First-principles data

[MACE-MPA-0+D3(BJ) (machine-learned potential)] LiAgIn₂Se₄ (space group I4̄, No. 82): atomic volume = 27 Å³ per atom